DFT results

[r2SCAN's bands fitted to HSE06's (with spin-orbit coupling)] MgAs2Te2Se2 [R-3m]: band gap of the bands used, in HSE06 with spin-orbit coupling = 0.64 eV